compound & symmetry & theory & remark & result \\
\hline
cubic CoVSi & F-43m & PBEsol & - & elastic tensor component C$_{44}$ 118.2 GPa; VRH Poisson's ratio 0.272; polycrystalline longitudinal elastic wave velocity v$_{l}$ 7.771 km/s; transverse wave speed c$_{T}$ in a polycrystalline solid 4.347 km/s; Debye temperature from elastic constants 615.2 K \\
cubic WZr$_{3}$N$_{4}$ & Pm-3m & LAK & - & DOS within ~0.2 eV of E$_{F}$ 0.464 states/eV per atom \\
trigonal HfSiC$_{2}$ & P3m1 & MACE-MPA-0 (machine-learned potential) & doubtful: it relaxed to a cell whose proportions differ from the given one's by over 8% & elastic tensor component C$_{44}$ 50.68 GPa; VRH Poisson's ratio 0.356; polycrystalline longitudinal elastic wave velocity v$_{l}$ 5.593 km/s; transverse wave speed c$_{T}$ in a polycrystalline solid 2.642 km/s; Debye temperature from elastic constants 376.2 K \\
tetragonal IrCu & P4/mmm & MACE-MPA-0 (machine-learned potential) & - & bulk modulus B$_{0}$ 217 GPa \\